Simulation summary

tetragonal Al4 Co1 Ir1 Ni2(100) surface [No. 107], 10.0 Å slab | vdW-DF-cx (remark: doubtful: it includes the strain energy of another functional's geometry) | surface energy: 2.22 J m-2
orthorhombic Ni2 Si2 Y3(010) surface [No. 71], 10.1 Å slab | LDA (remark: doubtful: it includes the strain energy of another functional's geometry) | surface energy: 1.70 J m-2
tetragonal Rh2 Sn1 Y1(100) surface [No. 139], 8.9 Å slab | r2SCAN | surface energy: 1.21 J m-2
tetragonal Cu1 Rh1 Si2 Zr1(100) surface [No. 119], 5.6 Å slab | PET-MAD-S 1.6 (machine-learned potential) | surface energy: 2.16 J m-2